crystal & symmetry & theory & K$_0$ [GPa] \\
\hline
Re5Tc4Ge & Amm2 & DFT-r2SCAN & 335 \\
spinel magnesium thioaluminate & - & DFT-r2SCAN & 87 \\
Cu$_2$Co$_2$O$_3$ (copper cobalt oxide) & No. 38 & r2SCAN+U & 120 \\
Mo2O5 & Pnna & r2SCAN+U & 44 \\